Calculated properties

r²SCAN+rVV10 predicts that the reaction Ru(tmm)(CO)3 → C7H5O3Ru* + H* (by C-H scission; Ru(tmm)(CO)3 = tricarbonyl(trimethylenemethane)ruthenium) at a full inhibitor layer of 1,3-diisopropylimidazol-2-ylidene (bound by IiPr → C9H15N2* + ½ H2; 1.9 per nm²), less one molecule per cell, on bare ruthenium(0001) (1.57 nm² cell) (remark: not checked against measurements; other bonds change too) has a transition-state energy (relative to the separated reactants) of -3.83 eV, an activation barrier (from the adsorbed state) of 0.15 eV, a shift of the transition-state energy by the inhibitor (inhibited less uninhibited surface, each at its best site) of -0.20 eV and a reaction energy (from the separated reactants to the adsorbed products) of -4.61 eV.
r²SCAN+rVV10 gives the reaction O-H* + Hf(MeCp)2Me(OMe) → O-Hf(MeCp)2Me* + MeOH (Hf(MeCp)2Me(OMe) = methoxo(methyl)bis(methylcyclopentadienyl)hafnium) at a full inhibitor layer of ethanol (bound by EtOH + OH* → C2H5O* + H2O; 5.9 per nm²), less one molecule per cell, on a-HfO₂ slab with 6.7 surface OH per nm² (1.19 nm² cell) (remark: not checked against measurements; a spectator ligand has slipped on or left its metal; one patch of a glass that a learned potential made) a transition-state energy (relative to the separated reactants) of 1.84 eV, an activation barrier (from the adsorbed state) of 2.80 eV, a shift of the transition-state energy by the inhibitor (inhibited less uninhibited surface, each at its best site) of 2.55 eV, a reaction energy (from the separated reactants to the adsorbed products) of 1.82 eV and a reaction energy (from the separated reactants to the separated products) of 2.09 eV.